Calculated properties

Crystal & Space group & Method & L* & a* value & b* value & CIELAB chroma \\
\hline
CaAu2Sn2 & P4/nmm & r2SCAN & 76 & -2 & -1 & 2 \\